Simulation summary

DFT (PBEsol) run on AgTaO₃ in R-3c, rhombohedral, uniaxial strain ε = +3% along [1-100] (remark: doubtful) finished: average electron effective mass = 0.45 mₑ
DFT (PBEsol) run on Cu₂Al₂Se₃Te in C2, monoclinic, uniaxial strain ε = +0.8% along [100] finished: average electron effective mass = 0.11 mₑ
DFT (PBE) run on TiSiC2 in Cm, -1.6% biaxial strain in the (001) plane (remark: doubtful) finished: average electron effective mass = 1.65 mₑ
PBE+D3(BJ) run on Mo₂SSe₃ in P3m1, trigonal, uniaxial strain ε = +1.2% along [0001] finished: average electron effective mass = 0.66 mₑ
DFT (PBEsol) run on Mg₂TiO₄ in Fd-3m, cubic, lattice parameters set to Mg₂SiO₄ values finished: average electron effective mass = 2.00 mₑ
r²SCAN+D3(BJ) run on CsTlClF₂ in Imm2, orthorhombic (remark: doubtful) finished: average electron effective mass = 0.67 mₑ
DFT (PBE) run on Ba₂ZnB₆O₁₂ in R-3, rhombohedral finished: average electron effective mass = 0.54 mₑ
DFT (PBEsol) run on AgReO₄ in I4₁/a, tetragonal, +2.4% equibiaxial strain in (100) finished: average electron effective mass = 0.97 mₑ